First-principles data

bare W(110) against amorphous Si₃N₄ having 4.3 NH₂ and 4.3 NH sites per nm², initial uptake of MoCl5 after the inhibitor 3-hexyne (100 Pa; a layer with a one-molecule gap in each cell wherever it stays), precursor at 10 Pa by transition-state theory on r²SCAN+rVV10 (no better than guessing on published processes) (remark: this method missed its lab check on sticking probabilities; first steps on ideal surfaces, not a film's selectivity; one patch of a glass that a learned potential made; the slab has a lower form; this approach missed its lab check on selectivity; uptake on Si3N4 may be too high; uptake on W(110) may be too high) -> decadic logarithm of the uptake rate ratio r(W(110))/r(Si₃N₄) at 250 °C 0.0, decadic logarithm of the uptake rate ratio r(W(110))/r(Si₃N₄) at 400 °C 0.1, decadic logarithm of the uptake rate ratio r(W(110))/r(Si₃N₄) at 550 °C 0.5